DFT results

| formula | symmetry | functional | cell volume per atom [Å³ per atom] |
|---|---|---|---|
| BiCdO3 | P21/c | r2SCAN+D4 | 13.9 |
| Ag2NiCoO4 | P2/m, #10 | r2SCAN | 11.1 |
| Cs5BrCl4 | Cmm2, #35 | PBE | 79.3 |
| S3O4Cl6 | C2, #5 | r2SCAN+D4 | 26.7 |